Computed values

CaPtCuGa2 (space group I-4m2)
functional: DFT-r2SCAN
Cu–Ga nearest-neighbor distance: 2.47 angstrom
Pt–Ga nearest-neighbor distance: 2.47 angstrom
Ca–Ga nearest-neighbor distance: 3.23 angstrom

Ca2RuGa2 (space group Immm)
functional: DFT-r2SCAN
remark: metallic, and in good metals electrons carry most of the heat
bulk/shear modulus ratio: 2.11
speed of sound (longitudinal): 4.34 km/s
shear-wave speed c_s: 2.34 km/s
average speed of sound: 2.61 km/s
Debye temp.: 277 K
minimum phonon thermal conductivity: 0.64 W/m·K

AgAu5Zn3 (space group P6_3/mcm)
functional: DFT-r2SCAN
DOS at the Fermi level: 0.26 per eV per atom

Al7BN8 (space group Cm)
functional: DFT-r2SCAN
electron effective mass: 0.46 m_0

magnesium telluride (space group P4/m)
functional: r2SCAN+rVV10
mean Mg Bader volume: 7.6 Å3
mean Te Bader volume: 61.1 Å3

CoPdO3 (space group R-3)
functional: r2SCAN+U
m*_DOS (electrons): 7.9 m_0
effective density of states in the conduction band at 300 K: 5.5e+20 per cm³
energy separation to the next conduction band of the same spin: 0.00 eV
hole effective mass: 6.2 m_0
valence-band density-of-states effective mass: 12 m_0
effective density of states for holes at T = 300 K: 1e+21 per cm³

CrFeGe2 (space group P2_1)
functional: DFT-r2SCAN
Fe–Ge nearest-neighbor distance: 2.38 angstrom
Cr–Ge nearest-neighbor distance: 2.45 angstrom

Y2Fe2B2CN (space group P4mm)
functional: DFT-r2SCAN
B–N nearest-neighbor distance: 1.44 angstrom
B–C nearest-neighbor distance: 1.47 angstrom
Fe–B nearest-neighbor distance: 2.21 angstrom
Y–N nearest-neighbor distance: 2.40 angstrom
Y–C nearest-neighbor distance: 2.41 angstrom

KPaUO6 (space group Imma)
functional: r2SCAN shifted to the HSE06 gap + SOC
static refractive index n(0): 1.88
high-frequency dielectric constant: 3.53
index of refraction at 589 nm: 1.93
birefringence in the long-wavelength limit: 0.005
birefringence value (Δn) at λ = 589 nm: 0.013
ν_d: 23

K2Li3F5 (space group Amm2)
functional: DFT-r2SCAN
formation enthalpy: -3.02 eV/atom

Zr4SnS8 (space group R-3m)
functional: DFT-r2SCAN
reflectance at 450 nm: 38 %
reflectance at 550 nm: 30 %
reflectance at 633 nm: 24 %
reflectance at 650 nm: 24 %

Co2Al5 (space group P6_3/mmc)
functional: DFT-r2SCAN
formation enthalpy: -0.41 eV/atom
measured: formation enthalpy -294 kJ/mol (ε)

NiAu2GaO6 (space group C2/c)
functional: DFT-HSE06
calculated band-gap energy: 2.22 eV

Sr4La2Bi3O2 (space group I4/mmm)
functional: r2SCAN+rVV10
La–O nearest-neighbor distance: 2.31 angstrom
Sr–O nearest-neighbor distance: 2.55 angstrom
Sr–Bi nearest-neighbor distance: 3.36 angstrom
La–Bi nearest-neighbor distance: 3.41 angstrom

Sc2IrPt (space group P4/mmm)
functional: DFT-r2SCAN
perceptual lightness L*: 76
color coordinate a*: 3
colour coordinate b*: 25
CIELAB chroma: 25

LaScGe2 (space group Pnma)
functional: DFT-r2SCAN
average volume per atom: 23.4 Å³/atom

MoCrP (space group Pnma)
functional: DFT-r2SCAN
mean Mo Bader volume: 14.1 Å3
mean Cr Bader volume: 9.7 Å3
mean P Bader volume: 15.1 Å3

Ta3Ge2 (space group P4/mbm)
functional: DFT-r2SCAN
zz component of the Ge electric-field-gradient tensor in its principal axis system: 6.41 ×10²¹ V/m²
asymmetry parameter η of the Ge EFG tensor: 0.40
Ge quadrupolar coupling constant C_Q (absolute value): 30.4 MHz
highest-frequency Ge NQR line: 5.00 MHz

ZrTi2Ni9 (space group R3m)
functional: DFT-r2SCAN
mean Zr Bader volume: 11.7 Å3
mean Ti Bader volume: 9.1 Å3
mean Ni Bader volume: 12.5 Å3

PdAu6Zn2 (space group C2/m)
functional: DFT-r2SCAN
unscreened free-carrier plasma energy ħω_p: 7.26 eV
minimum Drude plasma frequency over polarization directions: 5.80 eV
localised surface plasmon Q factor (−ε_1/ε_2) for 633 nm light: 0.80
α_s (opaque sample): 25 %
luminous transmittance of a 10 nm thick film: 30 %
width of the hyperbolic region: 0.00 eV

hexagonal CoNiP (space group P-62m)
functional: DFT-r2SCAN
C11: 373 GPa
C12: 206 GPa
C13: 168 GPa
C33: 315 GPa
C44: 120 GPa

Ta3SeIBr6 (space group P3m1)
functional: r2SCAN+rVV10
mean net atomic charge of Ta from Bader analysis: 1.51 e
mean net atomic charge of Se from Bader analysis: -0.74 e
mean net atomic charge of I from Bader analysis: -0.47 e
mean net atomic charge of Br from Bader analysis: -0.55 e

PtTeCl2 (space group P-1)
functional: r2SCAN+rVV10
calculated min. direct gap (incl. SOC): 1.26 eV

DyFeGe2O7 (space group C2/m)
functional: r2SCAN+U
mean net atomic charge of Dy from Bader analysis: 2.27 e
mean net atomic charge of Fe from Bader analysis: 1.98 e
mean net atomic charge of Ge from Bader analysis: 2.50 e
mean net atomic charge of O from Bader analysis: -1.32 e